Simulation summary

[DFT-PBE] SrPbZrTiO6 (#25): mean distance from Zr to its 5 nearest neighbours = 2.078 Å